Calculated properties

According to r2SCAN+rVV10, a short-circuited MIM structure (insulator: wurtzite AlN(0001), electrodes: RuAl(110)) (8 cation planes thick, CsCl-type RuAl strained to fit the film, abrupt single-domain model, polarized from bottom to top, with one N moved from the film's outermost layer into the electrode at the top interface, one per 83 Å², neutral cell, planes counted from the interface that the polarization points away from) (remark: not checked against measurements; the electrode is strained by up to 6.2%; an electrode reconstructed) has a defect-induced band shift relative to the Fermi level in cation plane 1 of -0.04 eV, a defect-induced band shift relative to the Fermi level in cation plane 2 of -0.12 eV, a defect-induced band shift relative to the Fermi level in cation plane 3 of -0.21 eV, a defect-induced band shift relative to the Fermi level in cation plane 4 of -0.30 eV, a defect-induced band shift relative to the Fermi level in cation plane 5 of -0.39 eV and a defect-induced band shift relative to the Fermi level in cation plane 6 of -0.44 eV.